{"compound": "(001) Bi2SSe2 surface", "space_group": "Pnma", "system": "11.5 Å thin film", "method": "MS0", "conduction band minimum below the vacuum level [eV]": 4.2}